First-principles data

When gaseous RhCp(N2) (name: (cyclopentadienyl)(dinitrogen)rhodium) is calculated with ωB97M-V//ωB97X-D3(BJ), the Rh 4d share of the extra electron's orbital in the relaxed anion is 61 %, the C 2p share of the extra electron's orbital in the relaxed anion is 24 %, the N 2p share of the extra electron's orbital in the relaxed anion is 13 % and the root-mean-square radius of the extra electron's orbital in the relaxed anion is 1.9 Å. We ran ωB97M-V//ωB97X-D3(BJ) on gaseous RhOCl (name: chlorooxorhodium) and found that its Rh 4d share of the extra electron's orbital in the relaxed anion is 45 %, its Rh 5s share of the extra electron's orbital in the relaxed anion is 34 %, its O 2p share of the extra electron's orbital in the relaxed anion is 18 % and its root-mean-square radius of the extra electron's orbital in the relaxed anion is 1.5 Å.